Q: What does harmonic transition-state theory on optB88-vdW//rev-vdW-DF2 give for Cl atom transfer from adsorbed MoO2Cl2 to the Si-terminated Mo5Si3(110) surface, leaving MoO2Cl* (remark: the same calculation in rev-vdW-DF2 missed its lab check on barriers; the barrier may be too low, as DFT didn't follow the whole path; it probably has a faster way to split)?
A: The log10(k_f/s⁻¹) at 200 °C is 8.8, the log10(k_f/s⁻¹) at 300 °C is 9.6, the log10(k_f/s⁻¹) at 400 °C is 10.2, the 300 °C reverse rate constant per site at unit coverages, log10(k/s⁻¹) is 2.0 and the log10 of the reaction probability per incident gas molecule at 300 °C is 0.0.

Q: What does r2SCAN give for an O atom (bonded to 1 In, 1 Ga and 2 Zn; 3.64 Å from the defect) at interstitial H (charge -1; as a hydroxyl; nearest metals Zn at 2.6 Å, In at 2.8 Å, Ga at 2.9 Å, Ga at 2.9 Å and In at 3.1 Å) in low-density amorphous structure of InGaZnO4 at 5.53 grams per cubic centimetre (remark: not checked against measurements; a learned potential made the glass; it may ionize in a larger cell; metals trap two of the electrons, and in HSE06 such forms are almost never as stable as charge +1; without the cell's charged background, about 0.2 eV higher per unit of positive charge; with the core hole its sign may differ)?
A: The O 1s XPS binding energy shift (initial-state approximation) referenced to the mean of all O sites in the defect-free film is 0.04 eV and the ΔE_B(O 1s, initial state) with respect to the same site in the defect-free cell is -0.16 eV.